Calculated properties

[GLLB-SC] PbGe2Si5 [I-42m]: hole mass (harmonic mean over directions) = 0.162 m_e
[OFR2] YScV2O8 [I-4] (remark: doubtful): hole mass (harmonic mean over directions) = 1.906 m_e
[BLYP+D3(BJ)] Cs2MgI2Cl2 [I4/mmm] (remark: doubtful): hole mass (harmonic mean over directions) = 1.055 m_e
[r²SCAN] SnPtO4 [I41md]: hole mass (harmonic mean over directions) = 2.095 m_e
[MN15-L] InScAl3N5 [R3m]: hole mass (harmonic mean over directions) = 0.714 m_e
[SG4] LuFClI [R3m] (remark: doubtful): hole mass (harmonic mean over directions) = 0.598 m_e
[TASK] CuAl2BiSe2 [I-4m2]: hole mass (harmonic mean over directions) = 0.328 m_e
[r²SCAN] YSc2InN4 [I-4m2]: hole mass (harmonic mean over directions) = 0.422 m_e